DFT results

orthorhombic calcium titanium oxide (Pnma, No. 62), point defect Cu_Ca, 1 in 8 by r²SCAN -> substitution energy 6.71 eV